Calculated properties

S$_\text{In}^{×}$ (4-fold site) in In$_3$GaTe$_3$S (Cm) (supercell of 32 atoms) was studied in r2SCAN+rVV10, where its computed ε(lowest unoccupied) − ε(highest occupied) equals 0.000 eV.
V$_\text{Si}^{×}$ (site 2 of 3) in SiGe (P6$_3$mc) (supercell of 36 atoms) was studied in revM06 (remark: doubtful: the moment doesn't fit the electron count, so bands are partly filled on this k-mesh), where its computed ε(lowest unoccupied) − ε(highest occupied) equals 0.000 eV, its net μ$_{spin}$ per cell equals 1 μB and its maximum site-projected spin moment equals 0.190 μB.
V$_\text{Te}^{×}$ (3-fold site) in Ba$_2$NiTe$_4$O$_{10}$Cl$_2$ (P$\bar{1}$) (supercell of 38 atoms) was studied in N12, where its computed ε(lowest unoccupied) − ε(highest occupied) equals 0.673 eV.
Ge$_\text{Sb}$ (site 3 of 4) in a sheet of In$_2$Sb$_4$Se$_4$Te$_5$ (doped with 12.5% germanium) was studied in HSE06, where its computed ε(lowest unoccupied) − ε(highest occupied) equals 0.000 eV.
Te substituting for Sb (site 4 of 4) in In5Al3As4Sb4 (R3m) (1 in 12) was studied in PBEsol (remark: doubtful: it relaxed to a cell whose proportions differ from the given one's by over 8%), where its computed ε(lowest unoccupied) − ε(highest occupied) equals 0.000 eV.
Pb substituting for Ga in In3GaSe4 (P3m1) (1 in 4) was studied in HSE06, where its computed ε(lowest unoccupied) − ε(highest occupied) equals 0.000 eV.
Within HSE06, V$_\text{H}^{×}$ in BaAlSnH (P3m1) (supercell of 36 atoms) is found to have a computed ε(lowest unoccupied) − ε(highest occupied) of 0.000 eV.
N$_\text{O}$ (site 2 of 4) in RbEuS$_2$O$_8$ (C2/c) (1 of 32 replaced) was studied in HISS, where its computed ε(lowest unoccupied) − ε(highest occupied) equals 2.330 eV, its net μ$_{spin}$ per cell equals 25 μB and its maximum site-projected spin moment equals 5.966 μB.
V$_\text{Ga}^{×}$ (site 6 of 6) in Ga$_3$AlP$_4$ (P3m1) (supercell of 48 atoms) was studied in LDA, where its computed ε(lowest unoccupied) − ε(highest occupied) equals 0.000 eV.
Within TM, Ga$_\text{P}^{×}$ (site 3 of 5) in Ga$_4$BP$_5$ (R3m) (supercell of 40 atoms) is found to have a computed ε(lowest unoccupied) − ε(highest occupied) of 0.000 eV.
Ga substituting for Mo in MgMoN2 (P63/mmc) (25% Ga) was studied in r2SCAN+D3(BJ), where its computed ε(lowest unoccupied) − ε(highest occupied) equals 0.000 eV.
Within r2SCAN+D3(BJ)-ATM, Re substituting for Sn in kesterite Cu2ZnSnSe4 (I-4) (1 in 5) is found to have a computed ε(lowest unoccupied) − ε(highest occupied) of 0.000 eV.
Br substituting for S (site 3 of 7) in ZrSn3S7Se (P1) (1 in 14) was studied in LDA, where its computed ε(lowest unoccupied) − ε(highest occupied) equals 0.000 eV.
Hg$_\text{i}^{×}$ in Cd$_5$Hg$_3$Se$_6$Te$_2$ (P1) (supercell of 32 atoms) was studied in r2SCAN, where its computed ε(lowest unoccupied) − ε(highest occupied) equals 0.000 eV.
Within PBEsol, B$_\text{Ga}^{×}$ in GaBP$_2$ (Pmc2$_1$) (supercell of 32 atoms) is found to have a computed ε(lowest unoccupied) − ε(highest occupied) of 0.156 eV.
Ru$_\text{Al}$ (4-fold site) in brownmillerite-type Ca$_2$Al$_2$O$_5$ (1 of 8 replaced) was studied in HSE06, where its computed ε(lowest unoccupied) − ε(highest occupied) equals 2.748 eV, its net μ$_{spin}$ per cell equals 3 μB and its maximum site-projected spin moment equals 1.779 μB.
Cd substituting for Ga (next to 1 As and 3 Sb) in In4Ga2As3Sb3 (P1) (1 in 6) was studied in LDA, where its computed ε(lowest unoccupied) − ε(highest occupied) equals 0.000 eV.
Within SCAN, Cd substituting for Mo in scheelite-type BaMoO4 (I41/a) (1 in 4) is found to have a computed ε(lowest unoccupied) − ε(highest occupied) of 1.439 eV.
Lu$_\text{Ba}$ in Ba$_3$Ca$_3$As$_2$P$_4$ (P$\bar{6}$2m) (doped with 16.7% lutetium) was studied in PBEsol, where its computed ε(lowest unoccupied) − ε(highest occupied) equals 0.000 eV.
V$_\text{Zn}^{×}$ in ZnSi$_3$O$_7$ (Cc) (supercell of 44 atoms) was studied in DD-r2SCANH, where its computed ε(lowest unoccupied) − ε(highest occupied) equals 0.000 eV, its net μ$_{spin}$ per cell equals 2 μB and its maximum site-projected spin moment equals 0.744 μB.
Within r2SCAN+rVV10, As$_\text{i}^{×}$ in In$_2$Ga$_2$AsSb$_3$ (Pm) (supercell of 32 atoms) is found to have a computed ε(lowest unoccupied) − ε(highest occupied) of 0.101 eV.
CdHg$_3$Se$_4$ (Pmn2$_1$) was studied in WC, where its computed ε(lowest unoccupied) − ε(highest occupied) equals 0.000 eV.
SnSi$_{10}$C (Pm) was studied in HSE06, where its computed ε(lowest unoccupied) − ε(highest occupied) equals 0.025 eV.
Cu$_\text{i}^{×}$ in Cd$_{10}$SSe$_5$Te$_4$ (P1) (supercell of 40 atoms) was studied in N12, where its computed ε(lowest unoccupied) − ε(highest occupied) equals 0.000 eV.
Zn$_\text{Al}$ (site 1 of 2) in Ga$_4$Al$_2$N$_3$P$_3$ (P2) (1 of 8 replaced) was studied in HSE06, where its computed ε(lowest unoccupied) − ε(highest occupied) equals 0.000 eV.
Within HSE06, Sb substituting for Sn (next to 6 Se) in Sn2Ge3SSe4 (Cm) (1 in 6) is found to have a computed ε(lowest unoccupied) − ε(highest occupied) of 0.000 eV.
A neutral Bi vacancy in BiSbTe (Pnma) (24-atom cell) was studied in LDA, where its computed ε(lowest unoccupied) − ε(highest occupied) equals 0.000 eV.
Sb$_\text{Te}$ in InGaSTe (P$\bar{6}$m2) (1 of 8 replaced) was studied in HSE06+D3(BJ), where its computed ε(lowest unoccupied) − ε(highest occupied) equals 0.000 eV.
Bi$_2$O$_2$Te (I4/mmm) was studied in r2SCAN+D3(BJ)-ATM+SOC, where its computed ε(lowest unoccupied) − ε(highest occupied) equals 0.000 eV.
Within BEEF-vdW, Ga$_2$AsSb (Pmn2$_1$) is found to have a computed ε(lowest unoccupied) − ε(highest occupied) of 0.021 eV.
Within DD-r2SCANH, a Sn(Sb) center (site 2 of 2) in monoclinic ordered Rb0.5K0.5SbS2 (C2) (1 in 8) is found to have a computed ε(lowest unoccupied) − ε(highest occupied) of 1.929 eV, a net μ$_{spin}$ per cell of 1 μB and a maximum site-projected spin moment of 0.258 μB.
Ca$_\text{Cu}$ in chalcopyrite CuInS$_2$ (I$\bar{4}$2d) (1 of 8 replaced) was studied in PBEsol, where its computed ε(lowest unoccupied) − ε(highest occupied) equals 0.000 eV.